With r2SCAN+rVV10, we obtain for a neutral Zn vacancy in monoclinic MgZn₂Te₃ (Cc, monoclinic) (Zn-rich) an E_f of 2.90 eV.

Calculations on a neutral Ni vacancy in NiAsO3 (P-31m) (Ni-rich) with r2SCAN+U yield an E_f of 5.29 eV.

With r²SCAN, we obtain for a neutral O vacancy in orthorhombic NaTa₃O₈ (Ibam, orthorhombic) (O-rich) an E_f of 4.62 eV.

Calculations on a neutral In vacancy in tetragonal TlInTe2 (I4/mcm) (In-rich) with r²SCAN yield an E_f of 3.00 eV.

With r2SCAN+rVV10, we obtain for a neutral Te vacancy in Cd5In2Te8 (I-4m2) (Te-rich) an E_f of 2.07 eV.

Calculations on a neutral Mn vacancy in ZnMnSnO4 (P4122) (Mn-rich) with r2SCAN+U yield an E_f of 6.06 eV.

Calculations on a neutral O vacancy in triclinic ZnNi₃B₄O₁₀ (P1, triclinic) (O-rich) with r2SCAN+U yield an E_f of 5.63 eV.

Calculations on a neutral Bi vacancy in orthorhombic K₂AuBi (Cmcm, orthorhombic) (Bi-rich) with r2SCAN+rVV10 yield an E_f of 2.59 eV.

With r²SCAN, we obtain for a neutral N vacancy in monoclinic Y₅HfN₆ (C2/m, monoclinic) (N-rich) an E_f of 4.36 eV.

Calculations on a neutral Ru vacancy in WRu7 (P-6m2) (Ru-rich) with r²SCAN yield an E_f of 2.87 eV.

Calculations on a neutral O vacancy in La2Th2Ir6O19 (C2) (O-rich) with r²SCAN yield an E_f of 2.51 eV.

With r²SCAN, we obtain for a neutral Mn vacancy in hexagonal MnPtGa (Mn-rich) an E_f of 1.34 eV.

With r²SCAN, we obtain for a neutral N vacancy in orthorhombic Zr₃WN₆ (Cmc2₁, orthorhombic) (N-rich) an E_f of 2.93 eV.

Calculations on a neutral Al vacancy in tetragonal Os₃AlSi₂ (P4/mmm, tetragonal) (Al-rich) with r²SCAN yield an E_f of 3.60 eV.

Calculations on a neutral O vacancy in monoclinic CoTeO₄ (P2₁/c, monoclinic) (O-rich) with r²SCAN yield an E_f of 1.78 eV.

Calculations on a neutral Y vacancy in monoclinic LuYO₂(O₂) (Cm, monoclinic) (Y-rich) with r²SCAN yield an E_f of 13.65 eV.

Calculations on a neutral Cu vacancy in trigonal LuCuTe₂ (P3m1, trigonal) (Cu-rich) with r2SCAN+rVV10 yield an E_f of -0.34 eV.

Calculations on a neutral Se vacancy in monoclinic Ag₂HgSiSeS₃ (Cm, monoclinic) (Se-rich) with HSE yield an E_f of 1.87 eV.

Calculations on a neutral Ge vacancy in Mg2Ge3O8 (C2/m) (Ge-rich) with r²SCAN yield an E_f of 9.91 eV.

With r²SCAN, we obtain for a neutral O vacancy in cubic Tl₄Nb₄O₁₃ (F-43m, cubic) (O-rich) an E_f of -0.24 eV.

With r²SCAN, we obtain for a neutral O vacancy in lead barysilite (Pb₃Si₂O₇) (O-rich) an E_f of 4.86 eV.

Calculations on a neutral S vacancy in monoclinic Tl₂CuNbS₄ (C2/c, monoclinic) (S-rich) with r²SCAN yield an E_f of 3.36 eV.

Calculations on a neutral Ba vacancy in tetragonal Ba₄Sb₂O (I4mm, tetragonal) (Ba-rich) with r2SCAN+rVV10 yield an E_f of 3.36 eV.

With DFT-LDA, we obtain for a neutral Al vacancy in 211 MAX phase chromium aluminium carbide (Al-rich) an E_f of 2.22 eV.

With r²SCAN, we obtain for a neutral O vacancy in hexagonal Sr₅V₃O₁₃ (P6₃/m, hexagonal) (O-rich) an E_f of 0.22 eV.

With r²SCAN, we obtain for a neutral Tb vacancy in monoclinic Tb₂Ir₂Be (C2/c, monoclinic) (Tb-rich) an E_f of 3.26 eV.

With r²SCAN, we obtain for a neutral Cu vacancy in Ca2CuZn2P3 (P63/mmc) (Cu-rich) an E_f of 0.30 eV.

With r²SCAN, we obtain for a neutral Zr vacancy in tetragonal ScZrAu₄ (P4/mmm, tetragonal) (Zr-rich) an E_f of 2.40 eV.

Calculations on a neutral N vacancy in rhombohedral LaNbN₂ (R-3m, rhombohedral) (N-rich) with r²SCAN yield an E_f of 3.19 eV.

Calculations on a neutral Y vacancy in rhombohedral Y₄PtS₂ (R-3m, rhombohedral) (Y-rich) with r2SCAN+rVV10 yield an E_f of 1.97 eV.

With r²SCAN, we obtain for a neutral O vacancy in cubic Sr₅Nb₈O₂₄ (Pm-3m, cubic) (O-rich) an E_f of 5.76 eV.

Calculations on a neutral C vacancy in rhombohedral LuNbC₂ (R-3m, rhombohedral) (C-rich) with r²SCAN yield an E_f of 0.62 eV.